Simulation summary

[PBE+D3] CdZnSe2 [P3m1]: E − E(Pmc21) = 17.36 meV/atom
[RPBE] ZnMgO2 [P3m1]: E − E(Pmc21) = 1.53 meV/atom
[PBE] CuAu-ordered AlGaN2: E − E(Pmc21) = 11.28 meV/atom
[bond-order (force field)] Cd2SeTe [R3m]: E − E(Pmc21) = 12.50 meV/atom